Calculated properties

* LaHfNbO6 [P312]: LDA mean electron effective mass 1.68 m_e